{"formula": "Ag₂Ga₃", "sg": "C2/c", "xc": "r2SCAN", "imaginary part of the dielectric constant due to interband transitions at 3 eV": 10, "imaginary part of the dielectric constant due to interband transitions at 5 eV": 3.5}